Calculated properties

dissociation of adsorbed HCOOH into adsorbed COOH and H on F-precovered Mo(110) (7.1 F atoms per nm²), 1.12 nm² cell by harmonic transition-state theory on rev-vdW-DF2 (remark: this method missed its lab check on clean surfaces' barriers; the barrier may be too high, as the path starts above the reactants' lowest state; the layer rearranges into a higher form than its reference, and a lower one may exist) → log10 of the reverse reaction rate per site in s⁻¹ at unit coverages and 300 °C 6.8